First-principles data

At the r2SCAN+rVV10 level, an inhibitor layer of butanethiol (bound by BuSH → C4H9S* + ½ H2) on Mo(110), with half a layer of O in threefold hollows (2×1) (1.82 nm² cell, 0.6 molecules per nm²) shows a fractional surface coverage by the molecules' van der Waals spheres of 0.17, a maximum gap diameter, d_max of 11.2 Å and a mean h_top of the molecules, measured from the surface of 3.7 Å. At the r2SCAN+rVV10 level, an inhibitor layer of benzoic acid (bound by PhCOOH → C7H5O2* + ½ H2) on clean (111) surface of copper (lateral cell area 1.48 nm², 0.7 molecules per square nanometre) shows a fractional surface coverage by the molecules' van der Waals spheres of 0.13, a maximum gap diameter, d_max of 9.9 Å and a mean h_top of the molecules, measured from the surface of 8.0 Å. According to r2SCAN+rVV10, an inhibitor layer of aniline (bound by aniline → C6H6N* + H*, opening a bond of the surface) on Si(100)-(2×1), with one H on each dimer atom (1.18 nm² cell, 0.8 molecules per nm²) (remark: this layer may not form) has a fractional surface coverage by the molecules' van der Waals spheres of 0.31, a maximum gap diameter, d_max of 8.1 Å and a mean h_top of the molecules, measured from the surface of 4.9 Å. At the r2SCAN+rVV10 level, an inhibitor layer of iodoethane (bound by EtI + H* → C2H5* + HI) on amorphous Al2O3 with 7.2 OH/nm² (lateral cell area 1.11 nm², 0.9 molecules per square nanometre) (remark: one patch of a glass that a learned potential made; the slab has a lower form) shows a fractional surface coverage by the molecules' van der Waals spheres of 0.16, a maximum gap diameter, d_max of 9.8 Å and a mean h_top of the molecules, measured from the surface of 1.9 Å. According to r2SCAN+rVV10, an inhibitor layer of butyltrihydroxysilane (bound by Si(nBu)(OH)3 → SiC4H11O3* + ½ H2) on clean (0001) surface of ruthenium (lateral cell area 1.57 nm², 0.6 molecules per square nanometre) has a fractional surface coverage by the molecules' van der Waals spheres of 0.27, a maximum gap diameter, d_max of 8.8 Å and a mean h_top of the molecules, measured from the surface of 4.6 Å. At the r2SCAN+rVV10 level, an inhibitor layer of diethyl sulfide (bound by Et2S → Et2S*) on amorphous HfO2 with 6.7 OH/nm² (lateral cell area 1.19 nm², 0.8 molecules per square nanometre) (remark: one patch of a glass that a learned potential made; this layer may not form) shows a fractional surface coverage by the molecules' van der Waals spheres of 0.28, a maximum gap diameter, d_max of 7.8 Å and a mean h_top of the molecules, measured from the surface of 1.8 Å. According to r2SCAN+rVV10, an inhibitor layer of butyltrihydroxysilane (bound by Si(nBu)(OH)3 → SiC4H11O3* + ½ H2) on clean (110) surface of tungsten (lateral cell area 1.48 nm², 0.7 molecules per square nanometre) has a fractional surface coverage by the molecules' van der Waals spheres of 0.28, a maximum gap diameter, d_max of 7.9 Å and a mean h_top of the molecules, measured from the surface of 5.2 Å. According to r2SCAN+rVV10, an inhibitor layer of (dimethylamino)dimethyl(3,3,3-trifluoropropyl)silane (bound by SiMe2(C2H4CF3)(NMe2) + H* → SiC5H10F3* + C2H7N) on amorphous SiO2 with 4.1 OH/nm² (lateral cell area 1.45 nm², 0.7 molecules per square nanometre) (remark: one patch of a glass that a learned potential made; the slab has a lower form) has a fractional surface coverage by the molecules' van der Waals spheres of 0.30, a maximum gap diameter, d_max of 7.9 Å and a mean h_top of the molecules, measured from the surface of 3.7 Å. According to r2SCAN+rVV10, an inhibitor layer of butanethiol (bound by BuSH + OH* → C4H9S* + H2O) on amorphous Ta2O5 with 4.7 OH/nm² (lateral cell area 1.27 nm², 0.8 molecules per square nanometre) (remark: one patch of a glass that a learned potential made; the slab has a lower form) has a fractional surface coverage by the molecules' van der Waals spheres of 0.28, a maximum gap diameter, d_max of 7.4 Å and a mean h_top of the molecules, measured from the surface of 1.4 Å. At the r2SCAN+rVV10 level, an inhibitor layer of (dimethylamino)trimethylsilane (bound by SiMe3(NMe2) + H* → SiC3H9* + C2H7N) on hydroxyl-covered wurtzite ZnO(0001) (bridging OH coverage 5.6 nm⁻²) (lateral cell area 1.44 nm², 0.7 molecules per square nanometre) (remark: this layer may not form) shows a fractional surface coverage by the molecules' van der Waals spheres of 0.22, a maximum gap diameter, d_max of 7.7 Å and a mean h_top of the molecules, measured from the surface of 3.6 Å.